Computed values

C₁₄H₁₃NO₆Zn (No. 2) was studied in r2SCAN + SOC, where its magnitude of the valence-band spin splitting equals 0.00 meV, its valence-band spin-splitting coefficient α equals 0.00 eV Å, its conduction-band spin splitting equals 0.00 meV and its spin-splitting parameter α of the conduction band equals 0.00 eV Å.

TlSr(CO₃)₂ (No. 15) was studied in r2SCAN, where its reflectance trough wavelength equals 540 nm and its reflectivity at the bottom of the spectral dip equals 5 %.